First-principles data

Compound, Space group, Case, Method, Result
SmOI, #129, -, PBEsol, Hubbard-I promotion energy of an f electron into empty conduction states 7.1 eV
cubic BAs, F-43m, interstitial H, "r2SCAN+rVV10, against HSE06's band edges", "donor transition level below the conduction band minimum 1.20 eV; acceptor ionisation energy (E_A − E_V) 1.04 eV; ionization energy of the deepest defect level, measured from the nearer band edge 0.79 eV; ΔE_form(H_i, q = +1) at the VBM 2.44 eV"
SrCa3N2F2, #59, -, HSE06, computed E_g^dir 2.73 eV; computed energy gap including spin-orbit interaction 2.73 eV; density 3.37 g/cm^3; E_hull (compound itself excluded from the hull) 15 meV/atom
copper beryllium gallium selenide (CuBeGaSe3), #4, (10-1) facet, r2SCAN+rVV10, surface energy σ 0.53 J/m2
Sc3Ti3N5, P21/m, -, r²SCAN, modulus of rigidity (G) 152 GPa; tensile modulus 366 GPa
intermetallic LiY2Ru, #127, -, SCAN, net magnetic moment μ 0.00 μ_B/atom
lanthanum niobium oxide (LaNbO4), #14, (011) facet, r2SCAN+rVV10, surface energy σ 1.13 J/m2
Na3Ge3TaSi2O14, #150, -, "derived from HSE06, and from the study of self-trapping (r2SCAN, with the carrier's self-interaction removed)", computed band gap minus the self-trapped hole level depth 1.52 eV
DyZnAsO, R-3m, -, r²SCAN, r2SCAN high-frequency relative permittivity 8.27
strontium copper oxide (SrCu2O4), #88, -, DD-r2SCANH with spin-orbit coupling, computed band gap E_g 2.15 eV
calcium zinc phosphide (CaZn2P2), #164, -, evGW0, computed band gap E_g 1.88 eV
CdGaF5, C2/c, -, HSEsol, computed band gap E_g 6.23 eV